DFT results

1. HfNiAg (I4mm): LAK cell volume per atom 17.0 Å³ per atom